a (121)-oriented GdScO₃ surface (Pnma) was studied in r²SCAN, where its E_vac − E_VBM equals 6.31 eV.
a (10-10)-oriented RbAlF₄ surface (P-62m) was studied in r²SCAN+rVV10, where its E_vac − E_VBM equals 7.68 eV.